Calculated properties

We ran DFT (r2SCAN) on HfBa2OS3 (Cmcm, #63) and found that its formation energy per atom is -2.64 eV atom⁻¹.
When CuPd5Ni4 (P4/m, #83) (u: 4.0, double counting: fixed, bands: pbesol, kelvin: 600) is calculated with PBEsol+DMFT at 600 K with U = 4 eV and a fixed double counting, the proportion of states on the magnetic ions at the poorer edge of the DMFT band gap, defined as 0 if the gap is absent or set by a broad band is 0.00 %.